Computed values

monoclinic Pb2Se5Te (C2/c, no. 15) | HSE06@PBE | calculated smallest direct gap: 0.899 eV